[PBE+U] Ni3P in I-4: elastic constant C33 = 238 GPa, elastic constant C44 = 40.6 GPa, elastic constant C66 = 67.0 GPa